Task: estimate the HSE06 ΔSCF on r2SCAN geometries result for an O atom (neighbours Zn at 1.99 Å (which has 4 O), In at 2.14 Å (6 O), In at 2.17 Å (6 O), In at 2.17 Å (5 O)) in amorphous In-Zn mixed oxide with a molar In-to-Zn ratio of 1:2 (quenched structure 1, no defects) (remark: not checked against measurements; a learned potential made the glass).
Answer: O 1s BE shift vs. mean O BE of the defect-free film 0.27 eV

Q: What does r2SCAN ΔSCF give for an O atom (neighbours Ga at 1.86 Å (which has 4 O), Ga at 1.95 Å (4 O), In at 2.05 Å (5 O)) in amorphous InGaZnO4 of low density (4.75 g/cm³) (defect-free, quenched sample 1) (remark: not checked against measurements; a learned potential made the glass)?
A: The O 1s BE shift vs. mean O BE of the defect-free film is 0.62 eV.